## Y2BrCl5 in Pm
r2SCAN+rVV10 results
magnetization M: 0.00 μB per atom

## NaMnO2 in Pmmn
r2SCAN+U+rVV10 results
magnetization M: 0.00 μB per atom

## LaFe2Al2B in P4/mmm
PBE results
magnetization M: 0.00 μB per atom

## Ba3Tl2P4 in C2/c
r2SCAN results
magnetization M: 0.00 μB per atom

## C15 ScAl2 in Fd-3m
PBE results
magnetization M: 0.00 μB per atom

## Li3PtSn in R3m
r2SCAN results
magnetization M: 0.00 μB per atom

## CsMn2AsS in I4mm
r2SCAN+rVV10 results
magnetization M: 0.00 μB per atom

## Na2Ni2F9 in R3
r2SCAN+U results
remark: the magnetic order is undecided
magnetization M: 0.23 μB per atom